Calculated properties

HSE06 hybrid DFT run on intermetallic CoCuSn2(11-20) surface (P-6m2, no. 187), 6.0 Å thick film finished: magnetization M = 0.40 Bohr magnetons per atom
HSE06 hybrid DFT run on intermetallic WFeIr6 (P4/mmm, no. 123), v(W)⁰ defect, calculated in a cell of 32 atoms finished: average DOS within approximately ±0.4 eV of the Fermi level = 0.583 states/eV per atom, total spin magnetic moment of the cell = 0.001 Bohr magnetons, highest spin moment of any atom = 3.714 Bohr magnetons
WC run on SrGaN (strontium gallium nitride) (P4/nmm, no. 129), (100) face, 7.5 Å thick film finished: work function = 2.26 eV
r2SCAN meta-GGA run on intermetallic TiW3(110) surface (Fm-3m, no. 225), 6.7 Å thick film finished: average DOS within approximately ±0.2 eV of the Fermi level = 0.959 states/eV per atom
PET-OMat-S (machine-learned potential) run on Rb2MnCu2Te4 (C2/m) finished: V/N = 30.6 A^3/atom
HSE06 hybrid DFT run on MgZn2SnSe4 (magnesium zinc tin selenide) (I-42m, no. 121) finished: heat of formation = -0.75 eV per atom
HISS run on GaSe2 (P-1) finished: calculated band-gap energy = 1.69 eV
AM05 run on Cd4SSeTe2 (I-42m), As substituting for S, 1 in 4 finished: calculated largest spacing between adjacent energy levels near the Fermi level = 0.460 eV, calculated HOMO-LUMO gap = 0.000 eV
HISS+SOC run on Ti2Ni2AlBi (I-42d), (110) surface, 10.3 Å film finished: VBM depth below vacuum = 4.20 eV
vdW-DF2 run on Ba3Ti2MnO9 (barium titanium manganese oxide) (P-3m1, no. 164), O(i)⁰ defect, 45-atom simulation cell, with respect to the elemental phases (remark: doubtful: it includes the strain energy of another functional's geometry) finished: formation enthalpy = 2.94 eV
DFT (PBEsol) run on ScRu6P4 (P-6m2), neutral Ru-on-P antisite (6-fold site), 33-atom cell, from the pure elements finished: formation enthalpy = 3.77 eV
GW (G0W0 from r²SCAN) run on InAl3N4 (indium aluminum nitride) (R3m, no. 160) finished: calculated largest spacing between adjacent energy levels near the Fermi level = 2.650 eV, calculated HOMO-LUMO gap = 2.650 eV
DFT (PBEsol) run on MgCd3Zn2O6 (magnesium cadmium zinc oxide) (Pm, no. 6), Fe(Zn) defect (site 1 of 2), 1 in every 4 substituted (remark: doubtful: the moment doesn't fit the electron count, so bands are partly filled on this k-mesh) finished: total spin magnetic moment of the cell = 4.81 Bohr magnetons, highest spin moment of any atom = 3.572 Bohr magnetons
r2SCAN meta-GGA run on Y2ScWHf3N8 (C2/m, no. 12) finished: heat of formation = -1.75 eV per atom
HSE06 hybrid DFT run on intermetallic PdAuIn4 (P4/mmm, no. 123) finished: average DOS within approximately ±0.2 eV of the Fermi level = 0.296 states/eV per atom
MACE-MPA-0 (machine-learned potential) run on intermetallic CoPt2Cu2(11-20) surface (R3m, no. 160), 5.3 Å thick film finished: E_surf = 1.80 J/m²